We ran HSE06+D3(BJ) on Hf2H4Se3S (space group Cm) and found that its Hill-averaged shear modulus GH is 14.99 GPa, its E_VRH is 35.89 GPa, its Poisson's ratio from the Hill-averaged bulk and shear moduli is 0.197, its isotropic aggregate VP is 2.718 km s⁻¹, its polycrystalline transverse sound velocity is 1.669 km s⁻¹ and its θD^el is 204.0 K.

We ran MACE-MPA-0 (machine-learned potential) on LaZrCo₂Si₂ (space group P3̄m1, No. 164) and found that its Hill-averaged shear modulus GH is 59.30 GPa, its E_VRH is 152.1 GPa, its elastic stiffness constant C11 is 226.4 GPa, its elastic stiffness constant C12 is 95.87 GPa, its elastic stiffness constant C13 is 55.12 GPa and its elastic stiffness constant C33 is 192.7 GPa.

When BaSr2In4O9 (space group R32) is calculated with GGA-PBEsol, the Hill-averaged shear modulus GH is 39.96 GPa, the E_VRH is 108.1 GPa, the elastic stiffness constant C11 is 200.8 GPa, the elastic stiffness constant C12 is 98.17 GPa, the elastic stiffness constant C13 is 66.66 GPa and the elastic stiffness constant C33 is 234.1 GPa.

When Ba₂CN₂Br₂ (space group C2/m, No. 12) is calculated with GGA-PBEsol, the Hill-averaged shear modulus GH is 11.03 GPa, the E_VRH is 30.06 GPa, the Poisson's ratio from the Hill-averaged bulk and shear moduli is 0.363, the isotropic aggregate VP is 3.423 km s⁻¹ and the polycrystalline transverse sound velocity is 1.589 km s⁻¹.

When HfTiZnGa (space group I4̄m2, No. 119) is calculated with PET-OMAD-S (machine-learned potential), the Hill-averaged shear modulus GH is 53.13 GPa, the E_VRH is 138.2 GPa, the elastic stiffness constant C11 is 182.5 GPa, the elastic stiffness constant C12 is 62.42 GPa, the elastic stiffness constant C13 is 94.78 GPa and the elastic stiffness constant C33 is 171.9 GPa.

We ran GGA-PBEsol on GaAlSb₂ (space group P2₁/m, No. 11) and found that its Hill-averaged shear modulus GH is 26.22 GPa, its E_VRH is 67.04 GPa, its Poisson's ratio from the Hill-averaged bulk and shear moduli is 0.278, its empirical Vickers hardness estimate is 3.960 GPa, its isotropic aggregate VP is 4.208 km s⁻¹ and its polycrystalline transverse sound velocity is 2.332 km s⁻¹. In the lab, Al0.5Ga0.5Sb (alloy, F-43m) shows a Knoop hardness of 335 kgf/mm² (polycrystal).

We ran MACE-MPA-0+D3(BJ) (machine-learned potential) on LaBiO2Te (space group I4mm) and found that its Hill-averaged shear modulus GH is 31.30 GPa, its E_VRH is 82.84 GPa, its elastic stiffness constant C11 is 154.8 GPa, its elastic stiffness constant C12 is 57.18 GPa, its elastic stiffness constant C13 is 49.31 GPa and its elastic stiffness constant C33 is 100.7 GPa.

When V2W3C5 (space group Amm2) is calculated with MACE-MPA-0 (machine-learned potential), the Hill-averaged shear modulus GH is 199.4 GPa, the E_VRH is 514.4 GPa, the Poisson's ratio from the Hill-averaged bulk and shear moduli is 0.290, the isotropic aggregate VP is 7.520 km s⁻¹, the polycrystalline transverse sound velocity is 4.091 km s⁻¹ and the θD^el is 631.8 K.

We ran MACE-MPA-0 (machine-learned potential) on ZrVRu2 (space group Fm-3m) and found that its Hill-averaged shear modulus GH is 43.41 GPa, its E_VRH is 120.1 GPa, its elastic stiffness constant C11 is 251.1 GPa, its elastic stiffness constant C12 is 131.3 GPa, its elastic stiffness constant C44 is 34.93 GPa and its Poisson's ratio from the Hill-averaged bulk and shear moduli is 0.383.

We ran rigid-ion Morse (force field) on Ba₆MgZnO₈ (space group R32, No. 155) and found that its Hill-averaged shear modulus GH is 30.13 GPa, its E_VRH is 77.28 GPa, its ω_max(Γ) of the simulation cell is 658.6 cm^-1, its enthalpy of mixing ΔH_mix from the R3̄c end members Ba₃ZnO₄ and Ba₃MgO₄ is 0.017 meV atom⁻¹, its Poisson's ratio from the Hill-averaged bulk and shear moduli is 0.283 and its isotropic aggregate VP is 4.172 km s⁻¹.

When Cs2POF5 (space group I4mm) is calculated with SevenNet-l3i5 (machine-learned potential), the Hill-averaged shear modulus GH is 5.94 GPa, the E_VRH is 15.86 GPa, the elastic stiffness constant C11 is 23.36 GPa, the elastic stiffness constant C12 is 12.62 GPa, the elastic stiffness constant C13 is 11.83 GPa and the elastic stiffness constant C33 is 24.86 GPa.

We ran PET-OMat-S (machine-learned potential) on Mg₂LaYZn₄In₂ (space group C222, No. 21) and found that its Hill-averaged shear modulus GH is 24.77 GPa, its E_VRH is 64.93 GPa, its ω_max(Γ) of the simulation cell is 252.5 cm^-1, its enthalpy of mixing ΔH_mix from the I4̄m2 end members MgLaZn₂In and MgYZn₂In is 0.621 meV atom⁻¹, its Poisson's ratio from the Hill-averaged bulk and shear moduli is 0.310 and its isotropic aggregate VP is 3.952 km s⁻¹.

When Ti₃WRu₄ (space group Pmmm, No. 47) is calculated with PET-MAD-S 1.6 (machine-learned potential), the Hill-averaged shear modulus GH is 83.90 GPa, the E_VRH is 217.1 GPa, the Poisson's ratio from the Hill-averaged bulk and shear moduli is 0.294, the isotropic aggregate VP is 5.278 km s⁻¹, the polycrystalline transverse sound velocity is 2.851 km s⁻¹ and the θD^el is 386.6 K.

When Pb4SeS3 (space group Pm-3m) is calculated with GGA-PBEsol, the Hill-averaged shear modulus GH is 31.38 GPa, the E_VRH is 79.75 GPa, the ω_max(Γ) of the simulation cell is 112.0 cm^-1, the enthalpy of mixing ΔH_mix from the Fm3̄m end members PbSe and PbS is 10.27 meV atom⁻¹, the Poisson's ratio from the Hill-averaged bulk and shear moduli is 0.271 and the isotropic aggregate VP is 3.561 km s⁻¹.

We ran MACE-MPA-0 (machine-learned potential) on LiIrSe₂ (space group R3̄m, No. 166) and found that its Hill-averaged shear modulus GH is 20.42 GPa, its E_VRH is 54.76 GPa, its elastic stiffness constant C11 is 142.5 GPa, its elastic stiffness constant C12 is 70.13 GPa, its elastic stiffness constant C13 is 28.28 GPa and its elastic stiffness constant C33 is 55.44 GPa.

We ran GGA-PBEsol on K₄CdBi₂ (space group R3̄m, No. 166) and found that its Hill-averaged shear modulus GH is 5.44 GPa, its E_VRH is 14.16 GPa, its elastic stiffness constant C11 is 22.03 GPa, its elastic stiffness constant C12 is 6.72 GPa and its elastic stiffness constant C13 is 5.53 GPa.